crystal; symmetry; case; method; remark; result
Nb₅MoC₃O₃; P3m1, trigonal; cell parameters taken from Nb₅MoC₃N₃; DFT (r2SCAN); -; near-Fermi-level density of states (DOS, window half-width ≈ 0.4 eV) 0.433 states/eV per atom
Sn3Pb3C4Ge2; P3m1; -; rev-vdW-DF2; -; near-Fermi-level density of states (DOS, window half-width ≈ 0.4 eV) 0.219 states/eV per atom
HfV5CN5; P3m1; -3.6% biaxial strain in the (0001) plane; PW91; -; near-Fermi-level density of states (DOS, window half-width ≈ 0.4 eV) 0.534 states/eV per atom
Ga₃N₂P; P3m1, trigonal; -; DFT (r2SCAN); -; near-Fermi-level density of states (DOS, window half-width ≈ 0.4 eV) 0.040 states/eV per atom
ordered Hf₀.₃₇₅Zr₀.₆₂₅N; P6̄m2, hexagonal; ordered P6̄m2 structure with 38% unlike-atom pairs; DFT (LDA); -; "near-Fermi-level density of states (DOS, window half-width ≈ 0.4 eV) 0.248 states/eV per atom; configurational energy (P3m1 ordering taken as zero) -0.515 meV per atom"
NbSi₅C₆; P3m1, trigonal; +1.6% (0001) biaxial strain; DFT (r2SCAN); -; "near-Fermi-level density of states (DOS, window half-width ≈ 0.4 eV) 0.176 states/eV per atom; strain energy Es 9.658 meV per atom; average in-plane normal stress (+ tensile, − compressive) 8.354 GPa"
NbWTi2O8; Immm; -; DFT (PBEsol); -; near-Fermi-level density of states (DOS, window half-width ≈ 0.4 eV) 0.514 states/eV per atom
PbSi5C5Sn; P3m1; at 2 GPa; DFT (LDA); doubtful; near-Fermi-level density of states (DOS, window half-width ≈ 0.4 eV) 0.124 states/eV per atom
WS₂; Pa3̄, cubic; -; WC; -; near-Fermi-level density of states (DOS, window half-width ≈ 0.4 eV) 1.025 states/eV per atom
ZrGeTiSiS8; I-4m2; at 10 GPa; revTPSS; doubtful; near-Fermi-level density of states (DOS, window half-width ≈ 0.4 eV) 0.333 states/eV per atom
ordered PtTe₀.₅Se₁.₅; P2/m, monoclinic; -1% (001) biaxial strain; r²SCAN+D3(BJ); doubtful; near-Fermi-level density of states (DOS, window half-width ≈ 0.4 eV) 0.222 states/eV per atom
CuInI₄; R3̄m, rhombohedral; -; vdW-DF-C09; -; near-Fermi-level density of states (DOS, window half-width ≈ 0.4 eV) 0.762 states/eV per atom